U2H2Br3Cl in P3m1 by DFT-HSE06 -> calculated least direct gap 2.31 eV
La2Rh2H5 in Imma by DFT-r2SCAN -> interband ε2 (0.5 eV) 37, interband ε2 (0.75 eV) 12, interband ε2 (1 eV) 6.6, interband ε2 (1.25 eV) 5.4, interband ε2 (1.5 eV) 6.0, interband ε2 (2 eV) 6.0
Cs2CdPdCl6 in I4/mmm by r2SCAN+rVV10 shifted to the HSE06 gap -> refractive index at long wavelengths 2.02, electronic permittivity 4.10, refractive index at 589 nm 2.40, birefringence at long wavelengths 0.026, birefringence at 589 nm 0.309, onset of direct absorption at 1 per μm 2.26 eV
NiCu6 in R-3m by DFT-r2SCAN -> mean Bader basin volume (Ni) 11.5 Å³, mean Bader basin volume (Cu) 11.3 Å³
Zr2GaSi in P21/m by DFT-r2SCAN -> colour CIELAB (L*) 75, colour CIELAB (a*) -1, colour CIELAB (b*) 2, colour CIELAB (C*) 2
MgPdPt6 in P4/mmm by DFT-r2SCAN -> reflectance (450 nm) 65 %, reflectance (550 nm) 72 %, reflectance (633 nm) 74 %, reflectance (650 nm) 75 %
ThP4O12 in P-1 by r2SCAN shifted to the HSE06 gap -> refractive index at long wavelengths 1.62, electronic permittivity 2.61, refractive index at 589 nm 1.63, birefringence at long wavelengths 0.026, birefringence at 589 nm 0.027, Abbe number 77
Sr4Pd3Sn in Pmm2 by DFT-r2SCAN -> absorption of a small sphere in water (400 to 700 nm) 25 μm²/μm³, absorption of a small sphere in water (700 to 1350 nm) 9.5 μm²/μm³
Li2YReN4 in C2 by r2SCAN shifted to the HSE06 gap -> onset of direct absorption at 1 per μm 3.61 eV, calculated onset above band gap 0.25 eV, onset of direct absorption at 10 per μm 3.68 eV, direct absorption at 589 nm 0.00 per μm, efficiency of an ideal solar cell 0.5 μm thick by direct absorption 0.8 %
CaLa2HfO6 in R3 by DFT-r2SCAN -> energy of formation -3.7 eV per atom
Fe3Co2 in P4/mmm by DFT-r2SCAN -> shear modulus 107 GPa, Young's modulus 271 GPa, Poisson ratio 0.27, density 8.26 g/cm³, hydrostatic bulk modulus 196 GPa, universal anisotropy index 0.45
Mn2AtCl3 in P-3m1 by r2SCAN+U+rVV10 -> mean Bader charge (Mn) 1.37 e, mean Bader charge (At) -0.49 e, mean Bader charge (Cl) -0.75 e